Computed values

DFT (LDA) predicts that GaAlO3 [R32] (on the lattice of InAlO3) has an εs of 20.9.
PET-OMat-S (machine-learned potential) predicts that Au3PS3 [R3c] (remark: without LO-TO splitting) has a top zone-centre optical mode of 417 cm⁻¹.
WC gives ReO3-type WO3 (-3% uniaxial strain along [110]) a strain energy of 9.028 meV atom⁻¹ and an applied uniaxial stress (σ > 0 for tension) of -6.883 GPa.
CHGNet 0.3.0 (machine-learned potential) predicts that Pb2NbSnO6 [P4/mmm] has an atomic volume of 14.1 Å³ per atom.
PBE+D3(BJ) gives Ti3Se2Te4 [P3m1] a DOS near EF (about ±0.2 eV) of 0.444 states/eV per atom.
DFT-PBE predicts that Fe4Pt [I4/mmm] has a DOS near EF (about ±0.2 eV) of 0.939 states/eV per atom, a near-EF spin polarization of -64.24 % and a largest on-site spin moment of 2.818 μ_B.
DFT-PBEsol predicts that CdHgSe2 [R3m] (on the lattice of CdHgS2) has an average distance from each atom to its closest neighbor of 2.533 Å and a Se-site bond length averaged over the 4 nearest neighbours of 2.538 Å.
r2SCAN+D3(BJ) predicts that Mo4SSe7 [Pm] (-2% uniaxial strain along [100]) has an atomic volume of 19.9 Å³ per atom.